{"formula": "Co", "sg": "P63/mmc", "case": "in tension along [10-11], other stresses relaxed", "xc": "DFT-PBEsol", "volumetric strain at a tensile strain of 1% [%]": 0.4, "volumetric strain at a tensile strain of 2.5% [%]": 1.1, "volumetric strain at a tensile strain of 5% [%]": 2.2, "volumetric strain at a tensile strain of 6.2% [%]": 2.8, "volumetric strain at a tensile strain of 7.5% [%]": 3.3, "volumetric strain at a tensile strain of 8.1% [%]": 3.5}